trigonal Cl6 Mg1 Rb1 Sc1 [P-31c] by r²SCAN+rVV10 -> m* of holes parallel to the (001) plane 3.6 m_e, hole mass parallel to the c-axis 41 m_e
monoclinic Na1 Rb1 Se3 Th1 [P21/m] by r²SCAN+rVV10 -> n(Rb 4p) per atom summed over filled states 6.0, mean energy of the filled rubidium 4p states measured from the valence band edge -10.15 eV, n(Th 6d) per atom summed over filled states 2.3, n(Th 5f) per atom summed over filled states 0.6, mean energy of the filled thorium 5f states measured from the valence band edge -0.92 eV, n(Se 4p) per atom summed over filled states 4.8
Y7PdSe5 [Cmcm] by r²SCAN+rVV10 -> cell volume per atom 24.6 Å^3/atom
monoclinic Ba2 In1 Pt2 [C2/c] by r²SCAN -> colour parameter L* 77, a* (CIELAB colour) 0.00, b* coordinate in CIELAB colour space 12, chroma C* 12
monoclinic Ca1 Ge1 H1 Na1 O4 [P21] by r²SCAN -> dNN(O–H) 1.03 angstrom, dNN(Ge–O) 1.74 angstrom, dNN(Na–O) 2.27 angstrom, dNN(Ca–O) 2.31 angstrom
ScZrNiRu [Pmmm] by r²SCAN -> colour parameter L* 73, a* (CIELAB colour) 3, b* coordinate in CIELAB colour space -1, chroma C* 3
triclinic C9H9N3O5 [P-1] by r²SCAN+rVV10 -> hole effective mass at 11° from the b axis 18 m_e
triclinic O2 Te1 [P-1] by r²SCAN -> modulus of rigidity (G) 15.8 GPa, modulus of elasticity in tension 40.0 GPa, Poisson's coefficient ν 0.26, crystallographic density Dx 5.60 g/cm³, bulk modulus of elasticity 25.2 GPa, A^U 6.6 [measured: O2 Te1 (P41212): Young's modulus = 45 GPa, Poisson's ratio = 0.33, density = 5.75 g/cm³; O2 Te1 (paratellurite, P41212): shear modulus = 19 GPa (298 K, isotropic average); O2 Te1 (tetragonal, P41212): bulk modulus = 44.4 GPa]
orthorhombic Nd2 O4 Se1 Si1 [Pbcm] by r²SCAN (remark: 4f levels left out) -> distance to the convex hull 0.0 meV/atom, crystallographic density Dx 6.18 g/cm³ [measured: density = 6.246 g/cm³ (orthorhombic, 111 K, X-ray density)]
monoclinic Ir2 Sn4 Sr3 [C2/m] by r²SCAN -> dNN(Ir–Sn) 2.62 angstrom, dNN(Sr–Ir) 3.27 angstrom, dNN(Sr–Sn) 3.43 angstrom
monoclinic Cr3 S1 Se3 [Cm] by r²SCAN -> 44 component of the elastic stiffness tensor in Voigt notation 32.7 GPa, 55 component of the elastic stiffness tensor in Voigt notation 31.1 GPa, 66 component of the elastic stiffness tensor in Voigt notation 38.9 GPa, 15 component of the elastic stiffness tensor in Voigt notation -4.3 GPa, 25 component of the elastic stiffness tensor in Voigt notation -4.7 GPa, 35 component of the elastic stiffness tensor in Voigt notation -5.7 GPa
orthorhombic Cu1 Ga1 Sr6 [Amm2] by r²SCAN -> total magnetic moment per atom 0.07 μB/atom